DFT results

| Compound | Case | Theory | Remark | Result |
|---|---|---|---|---|
| c-silicon | substitutional Se atom paired with an interstitial O atom (Se_Si–O_i), charge +1, Cs symmetry, local vibrational mode: the highest of 2, an asymmetric Si-O-Si stretch | HSE06 at r2SCAN's lattice | - | harmonic mode frequency ω (64-site supercell, Brillouin zone sampled at one point) 1144 1/cm |
| a-SiO2 with 4.1 surface OH sites per nm² | band of the O-C stretch of CH3 bonded to O (mixed with the antisymmetric Si-O stretch of O bonded to two Si; the lower in wavenumber of 2 such; one mode per cell) at the reacting site after the step O-H* + SiPh(OMe)3 → O-SiPh(OMe)2* + MeOH, supercell cross-section 1.5 nm² | r2SCAN+rVV10 | such values missed their lab check in r2SCAN+rVV10; one small patch, and a learned potential made the glass; the product may have lower forms | harmonic frequency 1065 1/cm |